Calculated properties

D022 Ni$_3$V by r2SCAN -> lattice constant a 3.491 Å, lattice constant c 7.142 Å, density 8.662 g/cm³, mean distance to the nearest neighbour 2.469 Å, mean distance from Ni to its 12 nearest neighbours 2.487 Å; vs experiment: a = 3.542, c = 7.173 Å (D022)
AgPdY$_2$ in Fm-3m, #225 by r2SCAN -> lattice constant a 7.123 Å, density 7.208 g/cm³, mean distance to the nearest neighbour 3.084 Å, mean distance from Pd to its 8 nearest neighbours 3.084 Å
FeGe$_3$Pr in I4mm, #107 by PBEsol -> lattice constant a 4.237 Å, lattice constant c 9.805 Å, density 7.825 g/cm³, mean distance to the nearest neighbour 2.425 Å, mean distance from Pr to its 17 nearest neighbours 3.239 Å
AsCo$_2$Te$_2$, 2D slab, bilayer, parallel stacking, Te over Co by r²SCAN+D3(BJ) -> lattice constant a 3.596 Å, mean distance to the nearest neighbour 2.451 Å, height between the outermost atoms 14.00 Å, spacing of the two layers' centres 8.698 Å
AgCdNaSe$_2$ in P3m1, #156 by r2SCAN -> lattice constant a 4.381 Å, lattice constant c 7.255 Å, density 5.525 g/cm³, mean distance to the nearest neighbour 2.744 Å, mean distance from Se to its 7 nearest neighbours 2.880 Å
Fe$_3$MnNiPd in Pm, #6 by PBEsol (remark: doubtful) -> lattice constant a 4.438 Å, lattice constant b 2.531 Å, lattice constant c 6.190 Å, density 9.259 g/cm³, mean distance to the nearest neighbour 2.473 Å, β of the conventional cell 91.30 °
AgBaPdSb$_2$ in P4/nmm, #129 by r2SCAN -> lattice constant a 4.808 Å, lattice constant c 11.12 Å, density 7.690 g/cm³, mean distance to the nearest neighbour 2.926 Å, mean distance from Sb to its 4 nearest neighbours 2.777 Å
Pd3Cu2 in R-3m by r2SCAN -> lattice constant a 2.706 Å, lattice constant c 32.38 Å, density 10.83 g/cm³, mean distance to the nearest neighbour 2.581 Å, mean distance from Pd to its 12 nearest neighbours 2.725 Å
NiAs-type scandium monotelluride by r2SCAN -> lattice constant a 4.165 Å, lattice constant c 6.870 Å, density 5.551 g/cm³, mean distance to the nearest neighbour 2.955 Å, mean distance from Sc to its 6 nearest neighbours 2.955 Å; vs experiment: a = 4.13, c = 6.749 Å (NiAs type), density = 5.65 g/cm³ (hexagonal, 298 K)
D022 titanium trialuminide by r2SCAN -> lattice constant a 3.824 Å, lattice constant c 8.551 Å, density 3.422 g/cm³, mean distance to the nearest neighbour 2.704 Å, mean distance from Ti to its 12 nearest neighbours 2.813 Å; vs experiment: a = 3.848, c = 8.596 Å, density = 3.4 g/cm³
Co$_2$HfSi$_2$ in I4/mmm, #139 by r2SCAN -> lattice constant a 3.698 Å, lattice constant c 9.541 Å, density 8.975 g/cm³, mean distance to the nearest neighbour 2.346 Å, mean distance from Si to its 5 nearest neighbours 2.238 Å
AsMgPSn in Cc, #9 by HSE06 -> lattice constant a 8.469 Å, lattice constant b 8.470 Å, lattice constant c 7.192 Å, density 3.948 g/cm³, mean distance to the nearest neighbour 2.546 Å, β of the conventional cell 125.7 °
scheelite calcium tungsten oxide by r2SCAN -> lattice constant a 5.258 Å, lattice constant c 11.36 Å, density 6.088 g/cm³, mean distance to the nearest neighbour 1.906 Å, mean distance from W to its 4 nearest neighbours 1.799 Å; vs experiment: a = 5.249, c = 11.374 Å (scheelite), density = 6.06 g/cm³ (scheelite, 298 K)
BaCdSb$_2$ in P4/nmm, #129 by r2SCAN -> lattice constant a 4.571 Å, lattice constant c 12.44 Å, density 6.303 g/cm³, mean distance to the nearest neighbour 3.177 Å, mean distance from Ba to its 12 nearest neighbours 3.776 Å; vs experiment: BaCdSb2 (SrZnBi2 type, I4/mmm): density = 6.56 g/cm³ (single crystal, X-ray density, X-ray diffraction)
CoCu$_3$Mg$_4$ in P4/mmm, #123 by PBEsol -> lattice constant a 4.371 Å, lattice constant c 6.139 Å, density 4.910 g/cm³, mean distance to the nearest neighbour 2.662 Å, mean distance from Mg to its 14 nearest neighbours 2.848 Å
Fe$_3$Mn in P4/mmm, #123 by PBEsol -> lattice constant a 2.776 Å, lattice constant c 5.647 Å, density 8.488 g/cm³, mean distance to the nearest neighbour 2.415 Å, mean distance from Fe to its 8 nearest neighbours 2.420 Å